gas-phase oxidative addition RhCp(CO) + H2O → RhHCp(OH)(CO) by ωB97M-V//ωB97X-D3(BJ) (remark: this method missed its lab check on activation energies) -> enthalpy of activation at 298 K (singlet pathway, from separated reactants) 19.4 kJ mol⁻¹
CH2FCF2(g) dissociating to CF2(g) and CH2F(g), parent molecule: 1,1,2-trifluoroethyl radical by ωB97M-V//ωB97X-D3(BJ) (remark: not checked against measurements) -> 0 K bond dissociation energy 2.34 eV
amorphous SiBCN with 8 at.% H (Si28B24N54C8H10 model), reaction Si-N + H2O → Si-OH + H-N of one molecule with one Si-N bond, one bond chosen for a low-lying TS, d(Si–N) = 1.84 Å, ∠Si–N–Si = 108° and 129° from this bond, 4 N on the attacked Si, 3 Si on the leaving N by rev-vdW-DF2 on r²SCAN+rVV10 geometries (remark: barely checked against measurements; the glass is a bond-switching model; this glass's gap and easiest reactions may be those of defects; probably about 0.2 eV too low, to judge by coupled cluster on molecules) -> E(TS) − E(free molecule) − E(empty glass) -0.20 eV, barrier to reaction from the molecule's energetically most favourable state beside the bond 0.64 eV
α-quartz SiO2 (space group P3221), B on Si's site next to interstitial F, charge -1, spin 1/2, about C1 symmetry, nucleus: B with 3 O at 1.36 to 1.37 Å, part of the defect, 3.24 Å from the atom with the most spin by PBEsol on HSE06 geometries -> isotropic ¹¹B hyperfine coupling constant -0.12 MHz, b(¹¹B) (A∥ = a + 2b) 0.51 MHz, nuclear quadrupole coupling constant of ¹¹B 3.01 MHz, integrated spin magnetization in the atom's Voronoi volume 0.000 electrons
SiO2-on-silicon system with (110) substrate orientation, Si atom (bonded to 2 O at 1.64 to 1.67 Å and 2 Si at 2.33 to 2.38 Å; 2.4 Å from the defect's centre; 0.8 Å into the Si from the interface) at a Si vacancy (charge -1; spin moment 1 μB; 1.0 Å into the Si from the interface) in a stack by PBEsol ΔSCF on HSE06 geometries (remark: atoms' shifts narrowly missed their lab check; one small model of the interface; the frozen core made Si's shifts 12% too large in test molecules) -> ΔEB^initial(Si 2p) vs. the same atom without the defect 0.42 eV, final-state (screening) contribution to the Si 2p binding energy shift relative to the same atom in the defect-free structure 0.25 eV
dissociative electron attachment to gas-phase NHBr2 giving NHBr⁻ (a weakly bound complex of fragments) + Br by PBE0-D3(BJ)//ωB97X-D3(BJ) (remark: not checked against measurements) -> 0 K thermochemical threshold energy 0.08 eV
one N atom replacing one O atom in amorphous In-Ga-Zn oxide (In:Ga:Zn atomic ratio 3:1:1), oxygen site, original nearest neighbors: Zn 2.07 Å, In 2.12 Å, In 2.16 Å, In 2.22 Å by DD-PBE0 (remark: a learned potential made the glass; not checked against measurements, and a related check on crystals missed; one site in one model) -> transition level ε(−1/+1) measured down from the CBM 1.17 eV, transition level ε(−1/+1) measured from the VBM 1.94 eV
tetragonal (P42/nmc) HfO2 with Al on 6.25% of the cation sites, Ti on 3.12% of the cation sites and compensating vacancies on 1.56% of the O sites, stress-free, one quasi-random Hf29Al2TiO63 cell by r²SCAN+rVV10 (remark: the tetragonal cell is distorted, and is tetragonal only on average) -> mean atomic charge of Al from Bader analysis 2.58 e, mean atomic charge of Hf from Bader analysis 2.73 e, mean atomic charge of Ti from Bader analysis 2.35 e, mean atomic charge of O from Bader analysis -1.38 e
amorphous 3:1:2 indium-gallium-zinc oxide, Zn atom (bonded to 4 O at 1.95 to 2.10 Å), pristine, quenched model 3 by LAK on r²SCAN geometries (remark: such values missed their lab check; a learned potential made the glass) -> ⁶⁷Zn quadrupolar coupling constant C_Q 28.5 MHz
amorphous 4:1:1 indium-gallium-zinc oxide, O atom (bonded to 4 In at 2.12 to 2.30 Å), pristine, quenched model 1 by DFT (r2SCAN) (remark: such values missed their lab check; a learned potential made the glass) -> ¹⁷O quadrupolar coupling constant C_Q 1.44 MHz, electric field gradient asymmetry parameter 0.60
gaseous BH(OMe)2, name: dimethoxyborane by PBE0-D3(BJ)//ωB97X-D3(BJ) (remark: not checked against measurements) -> vertical ionisation energy (VIE) 10.39 eV, IE_ad 10.07 eV
Zr (single atom) / free-standing pristine 1L 1H-MoTe2 by RPBE on r²SCAN+rVV10 geometries (remark: not checked against measurements; the top is a crossing of two electronic states; a trap on the path costs more to leave; assumes that the spin changes freely) -> through-sheet diffusion barrier from where the atom lands 0.47 eV
single Cu adatom on Co(0001) with Ir in a quarter of its top layer by transition-state theory on RPBE (remark: not checked against measurements; the added element's arrangement is assumed) -> jump rate per path along the easiest diffusion direction at 25 °C 6.7e+10 s⁻¹
gas-phase dissociative electron attachment e⁻ + InMe(O2CH) → In(O2CH)⁻ + CH3 by PBE0-D3(BJ)//ωB97X-D3(BJ) (remark: not checked against measurements) -> 0 K thermochemical threshold energy 0.36 eV
cubic ZnTe, substitutional B on the Te site (B_Te) by G₀W₀@r²SCAN + r²SCAN+rVV10 relaxation energies (remark: spin-orbit coupling matters here, and is left out; an unsure finite-size correction; not converged with the cell's size; not checked against measurements) -> transition level ε(−3/−2) measured from the VBM 1.93 eV
β-Si3N4(0001) with 6.0 F and 6.0 NH per nm², Al atom (in C2H6Al; bonded to 2 C, and to F of the surface) of reacted AlMe3 (split into C2H6AlF (with F from the slab, with no bond to the surface) and CH3 (on Si)), 0.67 nm⁻² coverage by r²SCAN ΔSCF on r²SCAN+rVV10 geometries (remark: its lab check passed, but had no case like this; its calibration, in a metal, may not carry over; other products may be lower) -> Al 2p3/2 BE (vs. E_vac of the adsorbate-free surface, one-point calibration to experiment) 79.76 eV
Tl–Tl pair (neutral atoms, isolated), interaction energy as a fraction of the bare internuclear repulsion, lowest state identified by scalar-relativistic r²SCAN (remark: not checked against measurements; lacks spin-orbit coupling, which matters here) -> screening function φ(1.2 Å) 0.00225, screening function φ(1.3 Å) 0.00160, screening function φ(1.4 Å) 0.00113, screening function φ(1.5 Å) 0.000785, screening function φ(1.6 Å) 0.000544, screening function φ(1.8 Å) 0.000251
amorphous 2:3:1 indium-gallium-zinc oxide, O atom (neighbours Ga at 1.87 Å (which has 4 O), In at 2.15 Å (5 O), In at 2.18 Å (6 O); 2.6 Å from the defect) at an O vacancy (charge +2; the missing O was bonded to 1 In and 2 Ga; nearest metals Ga at 2.2 Å, In at 2.3 Å, Ga at 2.4 Å, Ga at 3.4 Å and Zn at 3.5 Å) by DFT (r2SCAN) (remark: such values missed their lab check; a learned potential made the glass) -> ¹⁷O quadrupolar coupling constant C_Q 5.03 MHz, electric field gradient asymmetry parameter 0.78
amorphous InGaZnO4 with 0.9 oxygen atoms per nm² of its clean surface exchanged for chlorine at 2 Cl per O, reaction O(surface) + Cl2(g) → 2 Cl(surface) + 1/2 O2(g), 1.16 nm² supercell by RPBE//r²SCAN+rVV10 (remark: not checked against measurements; one patch of a glass that a learned potential made) -> coverage-averaged reaction energy, 0 → this coverage -1.71 eV
bond-breaking step MoOCl4* → MoOCl3* + Cl* on chlorine-precovered molybdenum (110), 8.0 Cl nm⁻², supercell area of 1.12 nm² by harmonic transition-state theory on optB88-vdW//rev-vdW-DF2 (remark: the same calculation in rev-vdW-DF2 missed its lab check on clean surfaces' barriers; the layer rearranges into a higher form than its reference, and a lower one may exist; any barrier to entering the layer is left out; only an estimate, as no saddle converged; may be too fast, as any rise to the separated fragments isn't counted) -> common logarithm of the reaction probability per surface collision from the gas phase at 300 °C, layer blocking not included 0.0
β-Ga2O3 (space group #12), substitutional Si on the Ga site (Si_Ga), 4i Wyckoff site, 4 O neighbours, mean distance 1.85 Å, chemical potentials set to the elemental phases by r²SCAN with HSE06 band edges (remark: not checked against measurements) -> formation energy with the Fermi level at midgap -3.27 eV, ground-state defect charge for EF − EV = Eg/2 1 e
one He atom on free-standing graphene with a six-atom hole (one ring), at the transition state for passing through by rev-vdW-DF2 on r²SCAN+rVV10 geometries -> size of the largest atomic moment that opposes the main one (in its PAW sphere) 0.52 μB, size of the largest atomic moment (in its PAW sphere) 0.52 μB
free-standing Janus WSSe ML (2H) containing Cl at one Se site by hybrid DFT (HSE06) (remark: a charge is only barely stable; such values missed their lab check) -> transition level ε(−1/0) measured from the VBM 2.24 eV, transition level ε(−1/0) measured down from the CBM 0.00 eV, (0/-1) charge transition level relative to the vacuum level -3.58 eV
gaseous RuCpH, name: (cyclopentadienyl)hydridoruthenium by binary-encounter-Bethe (BEB) theory on Hartree-Fock orbitals with an ωB97M-V threshold (remark: not checked against measurements; Hartree-Fock's electronic state may differ from DFT's) -> total ionization cross section at an incident electron energy of 50 eV 16.2 Å², total ionization cross section at an incident electron energy of 70 eV 17.0 Å², total ionization cross section at an incident electron energy of 100 eV 16.5 Å², total ionization cross section at an incident electron energy of 200 eV 13.2 Å², total ionization cross section at an incident electron energy of 500 eV 7.81 Å², total ionization cross section at an incident electron energy of 1000 eV 4.75 Å²
SiF3N(CH3)2(ads) on hex. MoSi2(10-11) (Si-term.) by RPBE//rev-vdW-DF2 (remark: the same calculation in rev-vdW-DF2 missed its lab check) -> adsorption energy, with more negative values meaning stronger binding 0.26 eV, ΔE_form against gas-phase CH4, NH3, SiH4, HF and H2 -1.39 eV
gaseous PtI, name: platinum monoiodide by r²SCAN-D4//ωB97X-D3(BJ) (remark: not checked against measurements; includes a large, rough spin-orbit shift) -> vertical ionisation energy (VIE) 8.47 eV, adiabatic electron affinity (AEA) 2.34 eV
cubic Al3Sc (space group #221), isolated [111] nanowire with a diameter of 0.93 nm, made, modeled as a periodic Al21Sc7 cell of 28 atoms by DFT (r2SCAN) (remark: this method missed its lab check on elements' work functions; magnetic here, unlike the bulk, perhaps spuriously) -> work function Φ 3.80 eV
charge-compensated Y-doped tetragonal Hf0.5Zr0.5O2 (P42/nmc) with Y on 6.25% of cation sites and vacancies on 1.56% of O sites, εxx = εyy = -2% referred to the polar phase's (001) plane, this phase's own lowest-energy orientation, one SQS realization, Hf15Zr15Y2O63 by r²SCAN+rVV10 (remark: not checked against measurements) -> shortest pseudocubic lattice parameter 4.954 Å, second-longest pseudocubic lattice parameter 5.130 Å, maximum pseudocubic lattice parameter 5.157 Å
monoclinic ZrO2 (space group P21/c), Mn on Zr's site, in its lowest form at each charge by DD-r²SCAN (remark: the supercell may bias an open shell's anisotropy; not checked against measurements) -> lowest eigenvalue of the elastic dipole tensor in charge state -1, with the Fermi level at the VBM (positive for lattice expansion) -6.6 eV, elastic dipole tensor, middle principal component, q = -1, EF at VBM, positive if the defect expands the lattice 0.6 eV, highest principal component of the elastic dipole tensor, P_max (charge state -1, Fermi level at the valence band maximum, positive for expansion of the host) 1.5 eV
bare NiAl(110) surface, S atom (bonded to 2 C, and to Ni of the surface) of intact adsorbed thiophene, 1.08 nm⁻² coverage by PBEsol ΔSCF on r²SCAN+rVV10 geometries (remark: its lab check passed, but had no case like this) -> S 2p3/2 core-level binding energy (CLBE, Fermi-level reference, aligned to one measured peak) 163.24 eV
H-terminated Si(100)-(2×1) (one H per dimer atom), surface Si atom (bonded to 3 Si, and to C of the adsorbate; level with the adsorbate-free surface's top heavy atom) beside reacted CH2 (turned into CH3 (with H from the slab, on Si)), 0.85 nm⁻² coverage by r²SCAN ΔSCF on r²SCAN+rVV10 geometries (remark: other products may be lower) -> Si 2p3/2 BE (vs. E_vac of the adsorbate-free surface, one-point calibration to experiment) 104.14 eV, XPS chemical shift of Si 2p3/2 from the substrate component 0.29 eV, Si 2p3/2 BE shift from the substrate line (initial-state part only) 0.03 eV, relaxation contribution to the Si 2p3/2 chemical shift with respect to the substrate peak 0.26 eV
aqueous [LaCl(OH)(H2O)6]⁺, dodecahedral, singlet by ωB97M-V/SMD//B3LYP-D4 with 12 explicit outer waters -> total intrinsic atomic orbital (IAO) charge on the outer waters 0.04 e